Simulation summary

Task: estimate the GGA-PBE result for Tb2Mo4Al3B6 (R-3m).
Answer: volume 13.1 Å³/atom

Task: estimate the r2SCAN+U result for MgNi2Co2O5 (R-3m).
Answer: volume 9.4 Å³/atom

Task: estimate the r²SCAN result for Mg4CdPbBi2 (R3m).
Answer: volume 27.7 Å³/atom

Q: What does HSE give for NaLiWO4 (R-3)?
A: The volume is 15.9 Å³/atom.

Task: estimate the r2SCAN+rVV10 result for NaNiF4 (P21/c).
Answer: volume 11.6 Å³/atom

Task: estimate the r2SCAN+rVV10 result for Tl2Ag2HfSe4 (C222).
Answer: volume 27.9 Å³/atom

Task: estimate the r²SCAN result for MnPdCuIn (F-43m).
Answer: volume 15.6 Å³/atom

Q: What does r²SCAN give for WTeO5 (P21)?
A: The volume is 15.6 Å³/atom.

Task: estimate the GGA-PBE result for Ba2TmBiO6 (R-3).
Answer: volume 16.0 Å³/atom

Q: What does r2SCANh give for FeCrO3(PO4) (P1)?
A: The volume is 12.4 Å³/atom.

Q: What does GGA-PBEsol give for AcBC2N2 (P-1)?
A: The volume is 14.8 Å³/atom.

Q: What does r²SCAN give for TiNiAl (P4122)?
A: The volume is 13.8 Å³/atom.